{"formula": "LiTiZnGa", "sg": "Pmmm", "xc": "vdW-DF-cx", "ΔEf [eV/atom]": -0.33}
{"formula": "Ca₃EuSn₈", "sg": "P3̄m1", "xc": "r²SCAN", "ΔEf [eV/atom]": -0.52}
{"formula": "B₃GaSb₄", "sg": "P3m1", "xc": "DFT-LDA", "ΔEf [eV/atom]": 0.38}
{"formula": "YAgSi", "sg": "P6₃mc", "xc": "DFT-LDA", "ΔEf [eV/atom]": -0.66}
{"formula": "Mo3S3Se2Te", "sg": "Cm", "xc": "r²SCAN", "remark": "doubtful: it includes the strain energy of another functional's geometry", "ΔEf [eV/atom]": -0.78}
{"formula": "AgAlTeSe", "sg": "I212121", "xc": "BLYP", "remark": "doubtful: it includes the strain energy of another functional's geometry", "ΔEf [eV/atom]": -0.60}
{"formula": "ZrCuAg2", "sg": "I4/mmm", "xc": "r²SCAN", "ΔEf [eV/atom]": 0.06}
{"formula": "Sc₄Te₃SeS₃", "sg": "C2", "xc": "r2SCAN+SOC", "ΔEf [eV/atom]": -1.69}
{"formula": "AgCr₄NiTe₈", "sg": "F4̄3m", "xc": "r²SCAN", "remark": "doubtful", "ΔEf [eV/atom]": -0.36}
{"formula": "Y₃CuNi₂", "sg": "P4/mmm", "xc": "MACE-MPA-0 (machine-learned potential)", "ΔEf [eV/atom]": -0.33}
{"formula": "MoZnSb", "sg": "I4mm", "xc": "GGA-PBEsol", "ΔEf [eV/atom]": 0.12}
{"formula": "V₄WRu", "sg": "Cmmm", "xc": "MS-PBEl", "remark": "doubtful: it includes the strain energy of another functional's geometry", "ΔEf [eV/atom]": -0.27}
{"formula": "Na₂LaBiS₄", "sg": "P2/m", "xc": "MS2", "ΔEf [eV/atom]": -1.40}
{"formula": "Be₂ZnSe₂Te", "sg": "I4̄m2", "xc": "HSE", "ΔEf [eV/atom]": -0.74}
{"formula": "Fe2Ni3Cu", "sg": "P4/mmm", "xc": "DFT-LDA", "remark": "doubtful: it includes the strain energy of another functional's geometry", "ΔEf [eV/atom]": -0.01}
{"formula": "HfTaAl₂", "sg": "Cmmm", "xc": "PET-OMAD-S (machine-learned potential)", "ΔEf [eV/atom]": -0.27}